intermetallic PtCuAl3 in P-3m1, #164, Zn_{Al} center (next to 6 Al, 1 Cu and 4 Pt), 1-in-18 replacement by DFT-PBE -> a-axis length 4.234 Å, c-axis length 10.17 Å, average of the 11 shortest interatomic distances from the doping site 2.784 Å, per-atom volume change ΔV/V_0 0.043 %
potassium aluminum indium telluride (K2AlInTe4) in I-42m, #121 by DFT-r2SCAN -> ΔH_f -0.93 eV per atom
Co3Ni2Si10 in C2/m, (001) surface, 8.1 Å film by MACE-MPA-0 (machine-learned potential) -> surface energy σ 1.73 J/m2
thorium manganese germanide (ThMn2Ge2) in I4/mmm, #139, (100) face, 4.0 Å thick film by DFT-PBEsol -> magnetization M 0.86 μB per atom
Pb6S3SeTe2 in P2/m, #10 by PBE0@PBE -> calculated energy gap 1.13 eV
Mg5Zn2O7 in R-3m by DFT-PBEsol -> ΔH_f -2.41 eV per atom
W2Te3S in Cm, #8, 2D form, 2L by HSE06@PBE -> calculated energy gap 1.41 eV
Ge2N2O in Cmc21, #36, (110) face, 9.8 Å thick film by DFT-PBEsol -> surface energy σ 1.41 J/m2
Sb4Se3Te3 in Pm, #6 by HSE06@PBE -> calculated minimum direct energy gap 0.822 eV
potassium barium strontium antimonide (K5BaSrSb3) in I-4m2, #119 by PET-MAD-S 1.6 (machine-learned potential) -> ΔH_f -0.80 eV per atom
GaInPAs in P3m1, #156 by PET-OMat-S (machine-learned potential) -> ΔH_f -0.28 eV per atom
titanium selenide (Ti3Se4) in P63/m, #176, v_{Se}^0 center (6-fold site), 28-atom supercell by GFN1-xTB (tight binding) (remark: doubtful: it relaxed to a cell whose proportions differ from the given one's by over 8%) -> N(E) within ~0.4 eV of E_F 2.434 states/eV per atom
ZrMoSe4 in P-6m2, neutral Zr-on-Mo antisite, 24-atom cell by r2SCAN+rVV10 -> N(E) within ~0.4 eV of E_F 0.388 states/eV per atom
Ga2In6As7N in Pm, #6 by DFT-PBEsol -> density 5.708 g/cm^3, mean NN distance 2.450 Å, a-axis length 9.766 Å, lattice parameter b 4.116 Å, c-axis length 9.903 Å, angle between the a and c axes of the conventional cell 92.87 deg
CdHgS2 in Pmn21, (100) surface, 6.3 Å film by DFT-PBE -> E_vac − E_CBM 4.34 eV
LiNa5Cl4Br2 in C2, #5 by DFT-PBEsol -> cell volume per atom 22.4 A^3/atom
Si9C8N in R3m, #160, well-separated dopants by DFT (LDA) -> a-axis length 9.147 Å, c-axis length 14.98 Å, shortest N–N distance 5.000 Å
tungsten molybdenum silicide (W2MoSi6) in C222, #21, (001) face, 19.8 Å thick film by r2SCAN+D3(BJ) -> surface energy σ 2.58 J/m2
tungsten ruthenium nitride (WRuN) in P4/nmm, #129, v_{Ru}^0 center, 24-atom supercell by DFT-r2SCAN -> N(E) within ~0.4 eV of E_F 0.645 states/eV per atom
InGaP2 in P3m1, (11-20) surface, 4.0 Å film by HSE06@PBE -> E_vac − E_CBM 3.53 eV
theta-Ga2Cu by DFT-r2SCAN -> N(E) within ~0.4 eV of E_F 0.238 states/eV per atom
tantalum niobium oxide (TaNbO5) in P1, #1, vanadium substitutional on tantalum (site 3 of 3), 1-in-6 replacement by PBE0 -> calculated max. energy gap near E_F 4.635 eV, calculated HOMO-LUMO energy gap ΔE_HL 4.635 eV
Sb4S3Te3, I_{Te} center (site 1 of 3) in a sheet, 1-in-6 replacement by DFT-HSE06 (remark: doubtful) -> workfunction 4.97 eV
LiOH in P4/nmm, #129, Mg_{Li} center, 1-in-16 replacement by r2SCAN+rVV10 (remark: doubtful: it includes the strain energy of another functional's geometry) -> substitution energy 1.50 eV